Q: What does r2SCAN+rVV10 give for an O atom (bonded to H and C; donating an H bond to O) of intact adsorbed acetic acid on clean a-Al₂O₃ slab (coverage 0.90 per nm²) (remark: one small patch, and a learned potential made the glass; at best metastable, as a reacted form is lower)?
A: The bond length O-H is 1.05 Å, the bond length O-C is 1.29 Å, the hydrogen-bond length from H to its acceptor (donated to O) is 1.48 Å and the height above the adsorbate-free surface's top heavy atom is 1.5 Å.

Q: What does r2SCAN+rVV10 give for a surface O atom (bonded to H and Ga, and to Al of the adsorbate; 0.1 Å below the adsorbate-free surface's top heavy atom; one of 2 alike) beside the adsorbed product of the step O-H* + AlCl3 → O-AlCl2* + HCl on hydroxyl-terminated beta-Ga₂O₃ (010) surface carrying 5.8 OH/nm² at terminal sites and 5.8 OH/nm² at bridging sites (coverage 0.73 per nm²) (remark: the product may have lower forms)?
A: The bond length O-H is 0.96 Å, the bond length O-Ga is 1.91 Å and the bond length O-Al (to the adsorbate) is 1.86 Å.

Task: estimate the r2SCAN+rVV10 result for an O atom (bonded to H and O; donating an H bond to O) of intact adsorbed H2O2 on clean m-HfO₂(1̄11) (coverage 0.76 per nm²) (remark: at best metastable, as a reacted form is lower).
Answer: bond length O-H 0.99 Å, bond length O-O 1.45 Å, hydrogen-bond length from H to its acceptor (donated to O) 1.76 Å and height above the adsorbate-free surface's top heavy atom 1.6 Å

Task: estimate the r2SCAN+rVV10 result for a surface O atom (bonded to H and Zr, and to P of the adsorbate; 0.5 Å above the adsorbate-free surface's top heavy atom) beside reacted PCl3 (split into ClP (on O) and 2 × Cl (on Zr)) on hydroxylated m-ZrO₂(1̄11) slab with 4.5 bridge-bonded OH per nm² of surface (coverage 0.75 per nm²) (remark: other products may be lower).
Answer: bond length O-H 0.96 Å, bond length O-Zr 2.35 Å and bond length O-P (to the adsorbate) 1.74 Å

Q: What does r2SCAN+rVV10 give for a surface O atom (bonded to H and 2 Ti; 1.4 Å below the adsorbate-free surface's top heavy atom) beside intact adsorbed Hf(NMe2)4 on TiO₂(001) (anatase, hydroxylated, terminal OH at 4.7 nm⁻²) (coverage 0.78 per nm²) (remark: the real surface's full reconstruction is left out; at best metastable, as a reacted form is lower)?
A: The bond length O-H is 0.97 Å, the shortest bond length O-Ti is 2.00 Å and the longest bond length O-Ti is 2.17 Å.

Task: estimate the r2SCAN+rVV10 result for a surface O atom (bonded to H and Zn, and to Sn of the adsorbate; 0.7 Å above the adsorbate-free surface's top heavy atom) beside the adsorbed product of the step O-H* + SnI4 → O-SnI3* + HI on hydroxylated (0001) surface of wurtzite ZnO with 5.6 bridging OH groups per nm² (coverage 0.92 per nm²) (remark: the slab has an unscreened polarization field; the product may have lower forms).
Answer: bond length O-H 0.97 Å, bond length O-Zn 2.09 Å and bond length O-Sn (to the adsorbate) 2.06 Å

Q: What does r2SCAN+rVV10 give for a surface O atom (bonded to H and In, and to Mg of the adsorbate; 0.7 Å above the adsorbate-free surface's top heavy atom) beside the adsorbed product of the step O-H* + MgCp2 → O-Mg(C5H5)* + CpH on hydroxylated bixbyite In2O3(111), with 3.4 bridging OH per nm² (coverage 0.56 per nm²) (remark: the product may have lower forms)?
A: The bond length O-H is 0.96 Å, the bond length O-In is 2.17 Å and the bond length O-Mg (to the adsorbate) is 1.95 Å.